DFT results

Crystal & Space group & System & expt. & Method & Result \\
\hline
B2 PdAl & Pm-3m & (110) surface, 12.9 Å film & - & optB88-vdW & DOS near E$_F$ (about ±0.2 eV) 0.329 states/eV per atom \\
ThGe$_2$(110) & I4$_1$/amd & 5.7 Å film & - & r²SCAN & DOS near E$_F$ (about ±0.2 eV) 0.506 states/eV per atom \\
CoPtNi & - & (001) surface slab, about 13 Å thick ({0001} on the underlying hexagonal axes), with Au for the outermost Pt & - & PBE & DOS near E$_F$ (about ±0.2 eV) 1.307 states/eV per atom; spin polarization around the Fermi energy -72.56 %; maximum atom-resolved spin moment 1.858 μB \\
Co$_2$HfSi$_2$(100) & I4/mmm & 3.7 Å film & - & PBE & DOS near E$_F$ (about ±0.2 eV) 0.833 states/eV per atom \\
MnZn & Pm$\bar{3}$m & - & Mn0.50Zn0.50 (alloy, β1, CsCl type, Pm-3m): ordered moment 3.4 μB (for Mn, canted, total Mn moment, neutron diffraction) & WC & DOS near E$_F$ (about ±0.2 eV) 0.510 states/eV per atom; mean Fermi velocity ⟨v$_F$⟩ 2.819 10⁵ m/s; spin polarization around the Fermi energy -56.22 %; maximum atom-resolved spin moment 2.709 μB \\
hcp Co & P63/mmc & (0001) surface, 14.1 Å film & - & PBEsol & DOS near E$_F$ (about ±0.2 eV) 0.902 states/eV per atom; spin polarization around the Fermi energy -64.84 %; maximum atom-resolved spin moment 1.788 μB \\
Au$_2$Cu$_2$InSn(100) & I4mm & 8.0 Å film & - & PBEsol & DOS near E$_F$ (about ±0.2 eV) 0.368 states/eV per atom \\
Ag$_2$PdSn & Pmmn & - & - & LDA & DOS near E$_F$ (about ±0.2 eV) 0.333 states/eV per atom \\
tetragonal WSi2 & I4/mmm & - & - & PBEsol & DOS near E$_F$ (about ±0.2 eV) 0.080 states/eV per atom \\
Pt2CuAl6 & P-3m1 & (10-10) surface, 10.8 Å film & - & PBE & DOS near E$_F$ (about ±0.2 eV) 0.411 states/eV per atom \\
Ag$_3$Sn(100) & Pmmn & 9.5 Å film & - & r2SCAN+D3(BJ) & DOS near E$_F$ (about ±0.2 eV) 0.229 states/eV per atom \\
TiSi(010) & Cmmm & 8.2 Å film & - & PBEsol & DOS near E$_F$ (about ±0.2 eV) 0.852 states/eV per atom \\